| compound | symmetry | case | functional | result |
|---|---|---|---|---|
| rhombohedral HgPbSeTe | R3m, #160 | - | PET-OMat-S (machine-learned potential) | volume 30.0 Å³ per atom |
| RuAs4 | P21/c | -2% biaxial strain in the (100) plane | LAK | theoretical smallest direct gap 0.614 eV |
| Pt4GeSi3 | Pm | -0.5% biaxial strain in the (010) plane | PBE+rVV10L | density of states within about 0.2 eV of the Fermi level 0.229 states/eV per atom |
| orthorhombic NbPb2ScO6 | Pmm2, #25 | +1% strain applied along the [010] axis | MACE-MPA-0+D3(BJ) (machine-learned potential) | volume 14.1 Å³ per atom |